crystal, space group, case, functional, remark, result
gaseous boron trifluoride (BF3), -, "B atom (bonded to 3 F), in the isolated-molecule limit", CCSD(T) with a fixed core hole on r2SCAN+rVV10 geometries, -, XPS chemical shift of B 1s vs. B bonded to 3 Cl in BCl3(g) 2.96 eV
h-BN, P63/mmc, "C on N's site next to Si on B's site, at the measured lattice, charge 0, atom: B with 2 N at 1.44 to 1.47 Å and 1 C at 1.47 Å, 1.5 Å from the defect", PBEsol ΔSCF on r2SCAN geometries, "such values missed their lab check, which had only other elements", B 1s binding energy shift with respect to the pristine bulk -1.12 eV
wurtzite aluminum nitride, P6_3mc, "B-Ge pair (B(Al)–Ge(Al)), charge +1, atom: B with 4 N at 1.64 to 1.78 Å, part of the defect", r2SCAN ΔSCF, "such values missed their lab check, which had only other elements", "B 1s XPS chemical shift vs. B on the Al site (q = 0) 0.59 eV; B 1s BE shift due to initial-state effects, relative to the B-on-Al defect at q = 0 0.59 eV; final-state screening term in ΔEB(B 1s) relative to B_Al(q = 0) 0.00 eV"
4H-SiC, P63mc, "B on C's site next to Ge on Si's site, 4H polytype, charge -1, on the C site with 4 Si at 1.89 Å and the Si site with 4 C at 1.89 to 1.90 Å, atom: B with 3 Si at 1.90 Å and 1 Ge at 1.95 Å, part of the defect", r2SCAN ΔSCF, "such values missed their lab check, which had only other elements", "B 1s XPS chemical shift vs. B on the Si site (q = -1) -3.80 eV; B 1s BE shift due to initial-state effects, relative to the B-on-Si defect at q = -1 -3.53 eV; final-state screening term in ΔEB(B 1s) relative to B_Si(q = -1) -0.27 eV"
"HfO2(001) (monoclinic, clean surface)", -, "B atom (bonded to 3 Cl, and to O of the surface) of intact adsorbed BCl3, at a coverage of 0.95/nm²", HSE06 ΔSCF on r2SCAN+rVV10 geometries, "not checked against measurements; the surface is metastable, as it has a lower form; at best metastable, as a reacted form is lower; a bond of the surface opens", XPS chemical shift of B 1s vs. B bonded to 3 Cl in BCl3(g) -1.32 eV
zincblende boron arsenide, -, "As-vacancy pair (As(B)–v(B)), charge -1, atom: B with 4 As at 2.05 to 2.08 Å, 3.4 Å from the defect", HSE06 ΔSCF on r2SCAN geometries, "such values missed their lab check, which had only other elements; one k-point can split like atoms by about 0.3 eV", B 1s binding energy shift with respect to the pristine bulk -0.70 eV